First-principles data

An F atom (bonded to Mo; accepting an H bond from O; one of 4 alike) of intact adsorbed MoF6 on a-InGaZnO4 with OH coverage of 6.9 nm⁻² (surface coverage 0.86 nm⁻²) was studied in r2SCAN ΔSCF on r2SCAN+rVV10 geometries (remark: not checked against measurements; one small patch, and a learned potential made the glass; the surface is metastable, as it has a lower form; at best metastable, as a reacted form is lower; a bond of the surface opens), where its core-level F 1s binding-energy shift (relative to F bonded to Mo in gaseous MoF6) equals -3.63 eV, its initial-state part of the F 1s shift (relative to F bonded to Mo in gaseous MoF6) equals -2.50 eV and its final-state (screening) part of the F 1s shift (relative to F bonded to Mo in gaseous MoF6) equals -1.13 eV.